vdW-DF2 gives MgSn₂Cl₆ (C2/m) a hole mass (harmonic mean over directions) of 1.711 m_e.

r2SCAN predicts that Pb₄SSe₂Te (P2/m) has an energy of formation of -0.61 eV/atom.

r2SCAN predicts that Li3TaNb2Co3Al3 (Cc) has an energy of formation of -0.15 eV/atom.

PBEsol gives ZnGaAlS₄ (I4̄) (-1.2% biaxial strain in the (001) plane) a calculated band gap of 2.85 eV.